First-principles data

Compound; Symmetry; System; Theory; Remark; Result
trigonal gold chromium telluride (AuCrTe2); P-3m1; -; r²SCAN; not the ground state; "density of states within about 0.2 eV of the Fermi level 0.342 states/eV per atom; mean Fermi velocity 5.376 10⁵ m/s; spin polarisation near the Fermi level 35.05 %; largest spin moment on one atom 3.501 μB"
rhombohedral lanthanum zinc molybdenum oxide (La2ZnMoO6); R-3; -; GGA-PBE; -; "density of states within about 0.2 eV of the Fermi level 0.463 states/eV per atom; spin polarisation near the Fermi level 100 %; largest spin moment on one atom 1.512 μB"
tetragonal strontium zirconium ruthenium oxide (Sr2ZrRuO6); P4/mmm; -; GGA-PBE; -; "density of states within about 0.2 eV of the Fermi level 0.231 states/eV per atom; spin polarisation near the Fermi level -69.99 %; largest spin moment on one atom 1.405 μB"
tetragonal Si2CGe; P-4m2; +2% isotropic strain within the (001) plane; r²SCAN; -; "density of states within about 0.2 eV of the Fermi level 0.069 states/eV per atom; energy relative to the unstrained cell 8.362 meV/atom; mean in-plane stress, positive in tension 4.479 GPa"
ScGe2TaS6; Fm-3m; -; GGA-PBEsol; -; density of states within about 0.2 eV of the Fermi level 0.336 states/eV per atom
hexagonal yttrium ruthenium silicide (YRu3Si2); P6/mmm; -; r²SCAN; -; density of states within about 0.2 eV of the Fermi level 0.859 states/eV per atom
tetragonal niobium selenide (Nb5Se4); I4/m; -; r²SCAN+rVV10; -; density of states within about 0.2 eV of the Fermi level 0.512 states/eV per atom
rhombohedral Pb5C3Ge2; R3m; P = 2.5 GPa; WC; -; density of states within about 0.2 eV of the Fermi level 0.291 states/eV per atom
monoclinic hafnium manganese lead silicide (HfMnPb2Si2); C2/m; keeping the NbMnPb2Si2 lattice; optB88-vdW; -; "density of states within about 0.2 eV of the Fermi level 0.636 states/eV per atom; spin polarisation near the Fermi level -29.76 %; largest spin moment on one atom 3.350 μB"
trigonal VReS3Se; P3m1; keeping the WReS3Se lattice; rev-vdW-DF2; -; "density of states within about 0.2 eV of the Fermi level 0.785 states/eV per atom; spin polarisation near the Fermi level -8.06 %; largest spin moment on one atom 0.541 μB"
orthorhombic PdSn4 intermetallic; Ccce; keeping the AuSn4 lattice; r²SCAN; doubtful; density of states within about 0.2 eV of the Fermi level 0.416 states/eV per atom
cubic MgYAuCd intermetallic; F-43m; -; DFT-LDA; -; "density of states within about 0.2 eV of the Fermi level 0.514 states/eV per atom; mean Fermi velocity 6.387 10⁵ m/s"
orthorhombic Li4SnSiP4; Amm2; -; GGA-PBEsol; -; density of states within about 0.2 eV of the Fermi level 0.223 states/eV per atom
tetragonal tin titanium sulfide (SnTiS4); P-4m2; -; DFT-LDA; -; density of states within about 0.2 eV of the Fermi level 0.109 states/eV per atom
B11 TiCu; -; -; WC; -; "density of states within about 0.2 eV of the Fermi level 0.622 states/eV per atom; mean Fermi velocity 3.815 10⁵ m/s"
hexagonal LaY intermetallic; P-6m2; -; DFT-LDA; -; "density of states within about 0.2 eV of the Fermi level 1.706 states/eV per atom; mean Fermi velocity 2.943 10⁵ m/s"
orthorhombic FeCoPtPd intermetallic; Pmmm; -; DFT-LDA; -; "density of states within about 0.2 eV of the Fermi level 0.816 states/eV per atom; mean Fermi velocity 3.621 10⁵ m/s; spin polarisation near the Fermi level -51.20 %; largest spin moment on one atom 2.974 μB"
orthorhombic BiAlPAs; Pmm2; P = 2 GPa; revTPSS; doubtful; density of states within about 0.2 eV of the Fermi level 0.185 states/eV per atom
monoclinic iridium telluride (IrTe2); C2/m; -1% isotropic strain within the (001) plane; r²SCAN; -; "density of states within about 0.2 eV of the Fermi level 0.199 states/eV per atom; energy relative to the unstrained cell 3.113 meV/atom; mean in-plane stress, positive in tension -2.047 GPa"
HfNbO4; P-4m2; +2% uniaxial strain along [001]; GGA-PBEsol; -; "density of states within about 0.2 eV of the Fermi level 0.653 states/eV per atom; energy relative to the unstrained cell 3.308 meV/atom; uniaxial stress, positive in tension 5.427 GPa"
tetragonal PtGe3Se3Te; P4/mmm; -1% [110] uniaxial strain; r²SCAN; doubtful; density of states within about 0.2 eV of the Fermi level 0.221 states/eV per atom
tetragonal lead titanium tantalum oxide (Pb2TiTaO6); P4/mmm; -; WC; -; density of states within about 0.2 eV of the Fermi level 0.290 states/eV per atom
double perovskite Ba2CaIrO6; -; +2.4% [001] uniaxial strain; r²SCAN; "not the ground state; doubtful"; density of states within about 0.2 eV of the Fermi level 0.927 states/eV per atom
monoclinic AgLiH2O2; Pm; P = 8 GPa; GGA-PBEsol; -; density of states within about 0.2 eV of the Fermi level 0.043 states/eV per atom